Crystal, Space group, System, Functional, Remark, Result
W5Mo4, I4/mmm, "(100) surface, 14.1 Å film", r2SCAN, -, mean distance to the closest neighbouring atom 2.684 Å; film thickness measured between the outermost atomic centers 12.30 Å; shortest nearest-neighbor distance 2.624 Å
FePtPdNi, I-4m2, -, r2SCAN, doubtful: it includes the strain energy of another functional's geometry, formation enthalpy -0.19 eV per atom